With r2SCAN, we obtain for O on N's site next to Si on B's site in BN [F-43m] (charge 0, atom: B with 3 N at 1.53 to 1.75 Å and 1 Si at 2.05 Å, 2.1 Å from the defect) a QTAIM atomic charge of B in the ground state of 1.05 e and a Bader charge difference Δq of B (defective minus pristine crystal) of -1.14 e.